When a nearest-neighbor Mg_Al–Zr_Al pair in α-alumina (R-3c) (most favourable atomic arrangement for each defect charge) is calculated with r2SCAN meta-GGA (remark: the supercell may bias an open shell's anisotropy; not checked against measurements), the strain derivative of the defect formation energy, dE_f/dε, for biaxial tension in the (001) plane, q = -1, EF at the VBM is -542 meV/%, the dE_f/dε for uniaxial stress ∥ [100] (ε > 0 in tension, q = -1, EF = E_VBM, min. over orientations) is -209 meV/% and the maximum strain derivative of the defect formation energy over orientations, uniaxial tension along [100], charge state -1, Fermi level at the VBM is -177 meV/%.